Simulation summary

## orthorhombic Sc₂Pd₈Zn₂In₃Ga (#71)
GGA-PBEsol results
average DOS within approximately ±0.4 eV of the Fermi level: 0.393 states/eV per atom
energy relative to the composition-weighted average of ScPd₄ZnGa₂ and ScPd₄ZnIn₂ in their Immm forms: 5.150 meV per atom

## tetragonal YSc₄N₅ (#87), (100) facet, 7.2 Å film
r²SCAN results
surface energy per unit area: 1.72 J/m^2

## trigonal Cs₃F₂Cl (#164), (101̄0) facet, 15.2 Å film
GGA-PBEsol results
electron affinity: 1.24 eV

## Sr2TaNbO7 (Amm2)
SevenNet-l3i5 (machine-learned potential) results
atomic volume: 14.5 Å^3/atom